1. HfTiTaNbB8 [Pmmm, #47]: revTPSS (remark: doubtful: it includes the strain energy of another functional's geometry) E_form -0.95 eV atom⁻¹
2. CaPbZrTiO6 [Pm, #6]: r2SCAN hole effective mass (harmonic mean over directions) 2.352 m_e
3. TaNb5N6 [Pmm2]: HSE06 calculated HOMO-LUMO gap 0.000 eV
4. rock-salt NbC: PBEsol density of states within about 0.4 eV of the Fermi energy 0.362 states/eV per atom
5. HfZrN [Pmn2_1, #31], Ta-for-Zr substitution, 1 out of 8: r²SCAN+SOC density of states within about 0.4 eV of the Fermi energy 0.398 states/eV per atom
6. Li2TaNbO6 [R-3, #148], Sn-for-Nb substitution, 1 out of 4: PBE (remark: doubtful) substitution energy E_sub 6.11 eV
7. RuCuAl4 [I422, #97], Zn-for-Cu substitution, 1 out of 4: TPSS (remark: doubtful: it includes the strain energy of another functional's geometry) substitution energy E_sub 0.37 eV
8. WTaGeSi3 [P4mm, #99]: PBEsol density of states within about 0.4 eV of the Fermi energy 0.235 states/eV per atom
9. InGa2AlAs4 [Cm, #8]: PET-OMAD-S (machine-learned potential) shear modulus (VRH average) 32.05 GPa, Hill Young's modulus EH 81.75 GPa, ν (Hill average) 0.276, empirical Vickers hardness estimate 4.839 GPa, speed of sound (longitudinal, polycrystalline) 4.546 km s⁻¹, transverse sound velocity vt of the polycrystalline aggregate 2.531 km s⁻¹
10. B2NP [R3m, #160]: HSE06@PBE calculated Eg 1.20 eV
11. ZrS3, sheet: PBEsol electron affinity χ 4.94 eV
12. Ru2Al3 [I4/mmm, #139], (001) surface, thickness t = 7.1 Å: PBEsol (remark: doubtful) density of states within about 0.2 eV of the Fermi energy 0.218 states/eV per atom